According to r2SCAN+rVV10+SOC, Sc substitutional at the Hf site of freestanding single-layer 1T-HfS2 (remark: depends on the cell's size; such values missed their lab check) has a (+/0) CTL above the VBM of -0.78 eV, a (+/0) CTL below the CBM of 2.35 eV and a (+1/0) charge transition level relative to the vacuum level of -7.42 eV. At the hybrid DFT (HSE06) level, interstitial Ta in wurtzite GaN [P63mc] (net spin 1 μB at charge +2 and 0 μB at charge +1, in a metastable form at charge +1) (remark: the same atoms are lower as another defect) shows a (2+/+) CTL above the VBM of 3.15 eV and a (2+/+) CTL below the CBM of 0.06 eV. At the DD-RSH-CAM + a hydrogenic model with r2SCAN's band mass level, interstitial Cu in zinc-blende CdTe [F-43m] (remark: a lower state may be missing; spin-orbit coupling matters here, and is left out; less sure for a partly filled d or f shell; this method missed its lab check) shows a (+/0) CTL above the VBM of 1.95 eV and a (+/0) CTL below the CBM of 0.01 eV. At the hybrid DFT (HSE06) level, vanadium (V, which isn't a vacancy) on Mg's site in MgZnSe2 [P-4m2] (an ordered alloy) (remark: less sure for a partly filled d or f shell; the host's gap may be too narrow; this method missed its lab check) shows a (+/0) CTL above the VBM of 1.60 eV and a (+/0) CTL below the CBM of 1.34 eV. According to DD-r2SCAN, V_Ca–F_i in CaF2 [#225] (global-minimum configuration found for each charge state) (remark: not checked against measurements) has a (-/2-) CTL above the VBM of 4.71 eV, a ∂(ε(-1/-2) − E_VBM)/∂P of 44 meV/GPa and a ∂(E_CBM − ε(-1/-2))/∂P of 27 meV/GPa. According to hybrid DFT (HSE06), isolated Pd adatom on an unsupported 1T-ZrS2 monolayer (remark: such values missed their lab check) has a (+/0) CTL above the VBM of 0.26 eV, a (+/0) CTL below the CBM of 1.79 eV and a (+1/0) charge transition level relative to the vacuum level of -6.85 eV. According to r2SCAN+rVV10, F on As's site in free-standing monolayer arsenene (buckled honeycomb) (remark: depends on the cell's size; the same atoms are lower as another defect; such values missed their lab check) has a (+/0) CTL above the VBM of -0.29 eV, a (+/0) CTL below the CBM of 2.21 eV and a (+1/0) charge transition level relative to the vacuum level of -5.96 eV. According to G0W0@r2SCAN + r2SCAN relaxation energies, Re_Al in zinc-blende AlAs (remark: spin-orbit coupling matters here, and is left out; less sure for a partly filled d or f shell; not converged with the cell's size; not checked against measurements) has a (+/0) CTL above the VBM of 0.98 eV. According to DD-r2SCAN, Pt on Ga's site in zinc-blende GaAs [F-43m] (in its lowest form at each charge) (remark: the spin is unsure) has a (0/-) CTL above the VBM of 0.74 eV, a ∂(ε(0/-1) − E_VBM)/∂P of -2 meV/GPa and a ∂(E_CBM − ε(0/-1))/∂P of 115 meV/GPa. At the DFT (r2SCAN) level, Pb_Zn in B4 ZnO (spin state with total moment 1 μB for defect charge +1 and 0 μB for defect charge 0) (remark: this method missed its lab check) shows a (+/0) CTL above the VBM of 0.59 eV and a (+/0) CTL below the CBM of 0.66 eV. According to hybrid DFT (HSE06), Cu_Ga in AlGaSb2 [#115] (atomically ordered alloy) (remark: spin-orbit coupling matters here, and is left out; may be too deep; less sure for a partly filled d or f shell; this method missed its lab check) has a (-/2-) CTL above the VBM of 0.47 eV and a (-/2-) CTL below the CBM of 0.62 eV. At the hybrid DFT (HSE06) level, K_B in BN [#216] (remark: not converged with the cell's size; the host's gap may be too narrow) shows a (2+/+) CTL above the VBM of 0.84 eV, a (2+/+) CTL below the CBM of 4.95 eV, a (+/0) CTL above the VBM of 1.68 eV, a (+/0) CTL below the CBM of 4.11 eV, a (0/-) CTL above the VBM of 2.10 eV and a (0/-) CTL below the CBM of 3.69 eV.